Computed values

Ni [#225], atomic O adsorbate on the (111)-oriented surface, unreconstructed, with the A step (close-packed, with a square microfacet), on the vicinal (557) surface with terraces 12.0 Å wide, one O per 7.3 Å of step, with O at the step, bonded to 1 Ni of the step's edge; DFT (PBEsol); magnetic moment of O 0.5 μB